According to PBEsol ΔSCF on r²SCAN+rVV10 geometries, a surface Si atom (bonded to 3 Co and Si, and to O of the adsorbate; level with the adsorbate-free surface's top heavy atom) beside intact adsorbed CO2 on bare CoSi2(111), ending in a Si-Co-Si trilayer (coverage 0.91 per nm²) (remark: its lab check passed, but had no case like this) has a Si 2p3/2 core-level binding energy (CLBE, Fermi-level reference, aligned to one measured peak) of 99.90 eV and a XPS chemical shift of Si 2p3/2 from the substrate component of 0.32 eV.